crystal; symmetry; case; theory; remark; result
AgCuIn4(100) surface; I422; 6.9-Å-thick slab; SevenNet-0 (machine-learned potential); -; surface energy σ 0.39 J m⁻²
InSb-I; -; indium-site cadmium (Cd_In), 1 out of 16; PBE; doubtful; substitutional energy 0.35 eV
θ-TaN(11-20) surface; -; 5.9-Å-thick slab; PBEsol; -; surface energy σ 3.39 J m⁻²
In3Ga2P3As2(11-20) surface; R3m; 8.2-Å-thick slab; r2SCAN+D3(BJ); doubtful: it includes the strain energy of another functional's geometry; surface energy σ 0.77 J m⁻²
WTiN2(10-10) surface; P-3m1; 4.9-Å-thick slab; PBE; -; density of states N(E) averaged over approximately E_F ± 0.2 eV 0.515 states/eV per atom
Nb2Mo2Se3S3; Pm; -; rVV10; doubtful: it includes the strain energy of another functional's geometry; heat of formation -0.80 eV per atom
ZrTiN2; C2/m; (100) surface, 20.0 Å film; PBE; -; "nearest-neighbor distance averaged over all atoms 2.148 Å; z_max − z_min of the slab's atomic positions 17.91 Å; minimum interatomic distance 1.984 Å"
TiMoRe2(110) surface; Fm-3m; 8.8-Å-thick slab; PBE; -; "nearest-neighbor distance averaged over all atoms 2.631 Å; z_max − z_min of the slab's atomic positions 6.751 Å; minimum interatomic distance 2.590 Å"